{"compound": "orthorhombic Sr2HfTe4(100)", "space_group": "Pbam", "system": "8.2 Å slab", "method": "HSE12s", "VBM depth below vacuum [eV]": 4.97}
{"compound": "cubic Al5S8", "space_group": "F-43m", "system": "P_S (3-fold site), site fraction 1/32", "method": "LDA", "D(E) averaged from about 0.4 eV below to about 0.4 eV above E_F [states/eV per atom]": 0.242}
{"compound": "monoclinic Ca4BiSb3O14", "space_group": "C2/m", "method": "SevenNet-0 (machine-learned potential)", "formation enthalpy [eV atom⁻¹]": -2.06}
{"compound": "Mn3Co4Ga", "space_group": "I4/mmm", "system": "(100) surface, 7.9 Å film", "method": "r²SCAN", "nearest-neighbor distance averaged over all atoms [Å]": 2.434, "z_max − z_min of the slab's atomic positions [Å]": 6.242, "minimum nearest-neighbour distance [Å]": 2.404}
{"compound": "hexagonal TiMo2TaS8", "space_group": "P-6m2", "system": "neutral Ta_Mo, 36-site supercell, all Δμ = 0 relative to the elemental phases", "method": "BEEF-vdW", "remark": "doubtful: it includes the strain energy of another functional's geometry", "defect formation enthalpy ΔH_f [eV]": -0.63}
{"compound": "UAsS", "space_group": "P4/nmm", "system": "(100) surface, 7.6 Å film", "method": "LDA", "remark": "doubtful: it includes the strain energy of another functional's geometry", "surface energy σ [J/m2]": 1.48}
{"compound": "orthorhombic La3Al4", "space_group": "Immm", "method": "HSE06", "D(E) averaged from about 0.4 eV below to about 0.4 eV above E_F [states/eV per atom]": 0.699, "modulus of rigidity (Hill average) [GPa]": 32.48, "E_VRH [GPa]": 80.61, "highest Gamma-point phonon wavenumber of the calculated cell [cm⁻¹]": 374.7, "ν_VRH": 0.241, "speed of sound (longitudinal, polycrystalline) [km/s]": 4.638}
{"compound": "tetragonal Mg4Ag5Bi(110)", "space_group": "P4/mmm", "system": "4.8 Å slab", "method": "LDA", "remark": "doubtful", "D(E) averaged from about 0.2 eV below to about 0.2 eV above E_F [states/eV per atom]": 0.399}
{"compound": "orthorhombic BiSF", "space_group": "Pnma", "system": "isolated sheet, layer number N = 1", "method": "r2SCAN+D3(BJ)", "harmonic mean of the directional hole effective masses [m0]": 3.461}
{"compound": "tetragonal IrCo2Pt(100)", "space_group": "P4/nmm", "system": "3.7 Å slab", "method": "HSE06", "D(E) averaged from about 0.2 eV below to about 0.2 eV above E_F [states/eV per atom]": 0.322, "DOS spin polarization near E_F [%]": -5.04}
{"compound": "triclinic Pb2SnS2Se", "space_group": "P1", "system": "neutral Sn_i, 36-site supercell, all Δμ = 0 relative to the elemental phases", "method": "PBEsol", "defect formation enthalpy ΔH_f [eV]": 2.03}
{"compound": "monoclinic Fe2Co3Ni4", "space_group": "C2/m", "method": "PBEsol", "formation enthalpy [eV atom⁻¹]": -0.01}
{"compound": "orthorhombic MoPd2Ge3", "space_group": "Pmc21", "method": "HSE12s", "D(E) averaged from about 0.4 eV below to about 0.4 eV above E_F [states/eV per atom]": 0.247}
{"compound": "ScHfSb", "space_group": "P4/nmm", "system": "neutral Sb-on-Sc antisite, 24-atom cell", "method": "r2SCAN+SOC", "D(E) averaged from about 0.4 eV below to about 0.4 eV above E_F [states/eV per atom]": 0.768}
{"compound": "cubic Ir7Al", "space_group": "Fm-3m", "system": "neutral Va_Ir (next to 12 Ir), 32-atom host supercell, Al-rich regime", "method": "rev-vdW-DF2", "remark": "doubtful: it includes the strain energy of another functional's geometry", "defect formation enthalpy ΔH_f [eV]": 2.19}
{"compound": "YVO4", "space_group": "I41/amd", "system": "Dy substituting for Y, 1 in 6", "method": "PBEsol", "total spin moment per cell [Bohr magnetons]": 5, "maximum site-projected spin moment [Bohr magnetons]": 4.865}